Computed values

We ran r2SCAN+rVV10 on a free-standing (100) film of 2 cation layers cut from body-centred tetragonal (P42/mnm) AlN (indexing cell: 5.3 × 5.3 × 3.1 Å, adsorbates: none) (remark: not checked against measurements; the film left that phase as it relaxed, and what it became depends on the search) and found that its excess stress per surface in the direction of the 3.10 Å cell edge (positive values tensile) is -6.05 N/m, its excess stress per surface transverse to the 3.10 Å cell edge (positive values tensile) is -6.98 N/m and its excess shear stress per face along the 3.10 Å cell edge (absolute value) is 0.00 N/m.